DFT results

Crystal	Case	Theory	net Bader charge on the Zn atom [e]	Outward relaxation of the Zn atom [Å]	Shortest Zn–surface bond length [Å]	Number of bonds anchoring the zinc atom to the surface that remain
ZnF2 (101) surface	top Zn atom (originally bonded to 5 F) carrying 1 Cl (the surface has 1 F fewer), 1.32 nm² cell	r2SCAN+rVV10	1.44	0.04	1.95	4